DFT results

Task: estimate the r2SCAN+rVV10 result for YInSc2Te2 (P4mm).
Answer: density of states within about 0.2 eV of the Fermi level 0.934 states/eV per atom

Task: estimate the GGA-PBEsol result for K2TlInCl8 (I-4) (remark: without LO-TO splitting).
Answer: highest zone-center phonon frequency 309 cm-1

Q: What does r²SCAN give for Ta6C5 (C2/m) (-2% biaxial strain in the (001) plane)?
A: The lowest optical phonon at the zone centre (negative if imaginary) is 121.8 cm⁻¹.

Q: What does BEEF-vdW give for Rh3IrAl4 (P4/mmm)?
A: The formation energy is -1.1 eV/atom.